BiSnBr₂ [P3̄m1] / DFT-HSE06 / theoretical minimum direct band gap 0.37 eV
scheelite-type NaBiMo₂O₈ [I4̄] / DFT-HSE06 / theoretical minimum direct band gap 4.12 eV
half-Heusler ZrRuTe / DFT-HSE06 / theoretical minimum direct band gap 1.75 eV
Cs2NiH6Kr [Fm-3m], no spin / r2SCAN+rVV10 / theoretical minimum direct band gap 4.01 eV
RbOCN [Ima2] / DFT-HSE06 / theoretical minimum direct band gap 6.24 eV
TlZn3PS3 [R3m] / DFT-HSE06 / theoretical minimum direct band gap 1.69 eV
ordered TlBr₀.₅Cl₀.₅ [Amm2] / DFT-HSE06 / theoretical minimum direct band gap 2.80 eV
BaMgS₂ [Cmcm] / r2SCAN+rVV10 / theoretical minimum direct band gap 2.76 eV
ordered FrI₀.₅Br₂.₅ [Cm] / r2SCAN+rVV10 / theoretical minimum direct band gap 2.20 eV
KAlTiO₄ [I4̄] / DFT-HSE06 / theoretical minimum direct band gap 6.20 eV
Ba₃La₄O₉ [R3] / DFT-HSE06 / theoretical minimum direct band gap 4.66 eV
AlSeCl [P2₁/c] / DFT-HSE06 / theoretical minimum direct band gap 4.99 eV
Li₃BF₂ [P6̄m2] / DFT-HSE06 / theoretical minimum direct band gap 0.41 eV
rhombohedral LaFeO₃ [R3̄c] / DFT-HSE06 / theoretical minimum direct band gap 3.73 eV
KCoO₂ [P4/nmm] / DFT-PBE / theoretical minimum direct band gap 0.82 eV
NdSBr [P2₁/c] / DFT-HSE06 (remark: 4f levels left out) / theoretical minimum direct band gap 3.55 eV
MnScF₆ [P4/m] / r2SCAN+U / theoretical minimum direct band gap 1.14 eV
NaSiAsO₅ [P1] / DFT-r2SCAN / theoretical minimum direct band gap 3.50 eV
Tl₂Mg(CO₃)₂ [R3̄] / DFT-HSE06 / theoretical minimum direct band gap 4.52 eV
Li2Hg3ZnO4 [Pmm2] / DFT-HSE06 / theoretical minimum direct band gap 1.82 eV
RbKCaBr₄ [Imma] / DFT-r2SCAN / theoretical minimum direct band gap 4.74 eV
SrI₂ [C2/m] / r2SCAN+rVV10 / theoretical minimum direct band gap 4.52 eV
sulvanite-type Cu₃NbTe₄ [P4̄3m] / DFT-HSE06 / theoretical minimum direct band gap 1.12 eV / theoretical density 5.99 g cm⁻³ / formation energy with respect to competing phases 234 meV/atom
K₂TeBr₂F₄ [I4/mmm] / DFT-HSE06 / theoretical minimum direct band gap 2.85 eV
TlCoCl₃ [Pnma] / r2SCAN+U / theoretical minimum direct band gap 3.07 eV
MoF₃ [R3̄c] / DFT-HSE06 / theoretical minimum direct band gap 4.09 eV / theoretical density 4.04 g cm⁻³ [expt.: density = 4.64 g/cm³ (hexagonal, 298 K)]
anti-Ruddlesden-Popper Sr₄P₂O [I4/mmm] / DFT-HSE06 / theoretical minimum direct band gap 1.98 eV / theoretical density 3.87 g cm⁻³ / formation energy with respect to competing phases -23 meV/atom
RbLuBeF₆ [P2₁/m] / DFT-HSE06 / theoretical minimum direct band gap 9.93 eV
YCuTi₂S₆ [R3̄] / DFT-HSE06 / theoretical minimum direct band gap 1.37 eV
CsPSe4 [C2/m] / DFT-HSE06 / theoretical minimum direct band gap 2.48 eV
Ca₂MgP₂ [Cmc2₁] / DFT-HSE06 / theoretical minimum direct band gap 2.39 eV
KI [P6̄m2] / DFT-HSE06 / theoretical minimum direct band gap 4.70 eV [expt.: KI (Fm-3m): band gap = 6.3 eV (direct)]